Formula  Case  Method  Remark  E_seg,min (from a bulk Mo interstitial site, negative if bound) [eV]
N at the Σ11 (332)[1-10] symmetric tilt grain boundary in bcc Mo  area per solute atom of 0.93 nm²  PBEsol  the same calculation in r2SCAN missed its lab check  -2.26